| crystal | functional | energy of formation [eV/atom] |
|---|---|---|
| superfluorous phase B (Mg10Si3O14F4) | DFT-r2SCAN | -3.19 |